cubic AlAgCu4 (F-43m, No. 216); hybrid DFT (HSE06); density of states within about 0.2 eV of the Fermi level 0.352 states/eV per atom
Ti3HfAl8 (P3m1); DFT (r2SCAN); density 4.612 g/cm³; mean distance to the nearest neighbour 2.687 Å; lattice constant a 5.145 Å; lattice constant c 8.448 Å; mean distance from the Ti site to its 16 nearest neighbours 3.049 Å
trigonal HfZr2Se6 (P-31m, No. 162); hybrid DFT (HSE06); computed band gap 1.02 eV
SrZrPb2O7 (C2); DFT-PBEsol; formation energy -1.93 eV per atom
tetragonal BaFe2C2 (I4/mmm, No. 139); AM05; volume 13.5 Å³ per atom
trigonal W2Cu (P-3m1, No. 164); SevenNet-0 (machine-learned potential) (remark: without LO-TO splitting); highest zone-center phonon frequency 196 cm⁻¹
tetragonal CaAuZn2Sn (I4mm, No. 107), on the lattice of CaAuZn2Ge; MACE-MPA-0 (machine-learned potential) (remark: without LO-TO splitting); highest zone-center phonon frequency 205 cm⁻¹
trigonal HfSn4S6Se4 (P3m1, No. 156); rVV10; mean electron effective mass 0.43 electron masses
tetragonal sodium zinc arsenate (I-4, No. 82); HSE12s; computed smallest direct gap 5.681 eV
HfSn2S4Se2 (P-3m1); BEEF-vdW (remark: without LO-TO splitting); highest zone-center phonon frequency 320 cm⁻¹
Hf2ZrRh (P4/mmm); rVV10; formation energy -0.45 eV per atom
rhombohedral Cu2SnCl6 (R3, No. 146), +3% biaxial strain in the (0001) plane; HSE06+D3(BJ); computed band gap 2.38 eV